crystal  symmetry  system  theory  remark  result
C  Fd-3m  O at a substitutional site complexed with S at a substitutional site (OC–SC), charge +1, spin 1/2, about Cs symmetry, nucleus: C with 4 C at 1.54 to 1.55 Å, 2.51 Å from the atom with the most spin, mean of 2 alike  PBEsol on HSE06 geometries  -  A_iso(¹³C) 15.3 MHz; ¹³C anisotropic hyperfine parameter b (A∥ = a + 2b) 1.36 MHz; integrated spin magnetization in the atom's Voronoi volume 0.010 electrons
4H-SiC  -  Mg incorporated on the Si sublattice complexed with N incorporated on the C sublattice (MgSi–NC), 4H polytype, charge 0, spin 1/2, on the hexagonal site of C and the quasi-cubic site of Si, about C1 symmetry, nucleus: C with 3 Si at 1.82 to 1.83 Å and 1 Mg at 2.08 Å, 3.4 Å from the atom with the most spin  r2SCAN on HSE06 geometries  in a test radical the isotropic part was over 25% off the all-electron value  A_iso(¹³C) 9.20 MHz; ¹³C anisotropic hyperfine parameter b (A∥ = a + 2b) 5.22 MHz